Simulation summary

## Ni2Mn in P-3m1, no. 164
MEAM (force field) results
remark: not the ground state; doubtful
average volume per atom: 11.6 Å³/atom

## La2PdAgO6 in R-3, no. 148
r2SCAN results
average DOS within approximately ±0.2 eV of the Fermi level: 0.597 states/eV per atom

## CoMnS3 in P21/m, no. 11
LDA results
calculated bandgap: 0.00 eV

## CaO2 in Pna21, no. 33
DD-r2SCANH results
calculated direct band gap: 7.433 eV

## Ge2Te3 in P-31m, no. 162, under uniaxial strain of +1.5% in the [0001] direction, other dimensions fixed
LDA results
average DOS within approximately ±0.2 eV of the Fermi level: 0.421 states/eV per atom

## stannite Cu2CdGeSe4 in I-42m
PBE0 results
optical absorption threshold at 10 per micron: 2.175 eV
reflectance at 589 nm: 28.84 %
index of refraction at 589 nm: 3.262
imaginary part of the refractive index at 589 nm: 0.415
index of refraction at 193 nm: 2.590
imaginary part of the refractive index at 193 nm: 1.512

## Rb2PbHfSe4 in P1, no. 1
PET-MAD-S 1.6 (machine-learned potential) results
vt (polycrystal): 1.906 km s⁻¹
Debye temperature from elastic constants: 202.0 K

## Ti3IrCo2 in P-3m1, no. 164
SevenNet-l3i5 (machine-learned potential) results
average volume per atom: 14.0 Å³/atom

## MgCoFe2B in P4/mmm, no. 123
SCAN results
average DOS within approximately ±0.2 eV of the Fermi level: 0.923 states/eV per atom
spin polarisation near the Fermi level: -61.15 %
largest single-site spin moment (m_max): 2.518 Bohr magnetons

## Hf3C2N in P-3m1, no. 164
HSE06 results
formation energy from the elements: -1.37 eV atom⁻¹

## CoNi4Ag3 in P4mm, no. 99, under biaxial strain of +3% in the (100) plane
PBEsol results
average DOS within approximately ±0.2 eV of the Fermi level: 1.128 states/eV per atom
spin polarisation near the Fermi level: -67.11 %
largest single-site spin moment (m_max): 1.798 Bohr magnetons
elastic strain energy: 10.97 meV atom⁻¹
average in-plane stress (tensile positive): 4.265 GPa

## VTi3S4Te4 in P3m1, no. 156
PBEsol results
calculated bandgap: 0.00 eV

## Ir2Ga5 in C2/c, no. 15
HSE06 results
average volume per atom: 16.2 Å³/atom

## MnS2 in R-3m, no. 166
TM results
remark: doubtful: it includes the strain energy of another functional's geometry
formation energy from the elements: -0.70 eV atom⁻¹
observed: MnS2 (hauerite, Pa-3): formation enthalpy = -223.8 kJ/mol, or -0.7732 eV/atom (298 K)

## HfTi2Te6 in P-31m, no. 162, 67% unlike-species pairs, P-31m ordering
BEEF-vdW results
average volume per atom: 29.6 Å³/atom

## CaPdNi in Imma
PBEsol results
volumetric mass density: 6.875 g/cc
mean distance to the closest neighbouring atom: 2.697 Å
a-axis lattice constant: 5.036 Å
lattice parameter b: 5.399 Å
lattice parameter c: 7.290 Å
average nearest-neighbor distance at the 6-coordinate Ni site: 2.569 Å

## Sr2Ir2GeSi in P4mm, no. 99
r2SCAN results
volumetric mass density: 7.324 g/cc
mean distance to the closest neighbouring atom: 2.684 Å
a-axis lattice constant: 4.133 Å
lattice parameter c: 8.765 Å
average nearest-neighbor distance at the 4-coordinate Ir site: 2.435 Å

## MoPtSi in Cmmm, no. 65
r2SCAN results
average DOS within approximately ±0.2 eV of the Fermi level: 0.556 states/eV per atom

## Ti2W10Al3Cu in Fmm2, no. 42, under biaxial strain of +1.5% in the (001) plane
EAM (force field) results
elastic strain energy: 11.21 meV atom⁻¹
average in-plane stress (tensile positive): 7.051 GPa

## Na2SiSe3 in Cmc21, no. 36, (001)-plane biaxial strain: +1%, cell clamped out of plane
HSE06 results
mean distance to the closest neighbouring atom: 2.488 Å
shortest Na–X distance (X in the first shell): 2.959 Å
longest Na bond length in the first coordination shell: 3.173 Å

## Ce2AgAuSi2 in P3m1, no. 156, -3% [1-100] uniaxial strain
mBEEF results
calculated bandgap: 0.00 eV

## YSc2As3 in I4/mmm, no. 139, in the YSc2Sb3 lattice
HSE06 results
calculated bandgap: 0.00 eV

## GeSbS in C2/m, no. 12
rev-vdW-DF2 results
calculated bandgap: 0.00 eV

## HfZr3Mo2Si4 in Immm, no. 71
HSE06 results
calculated bandgap: 0.00 eV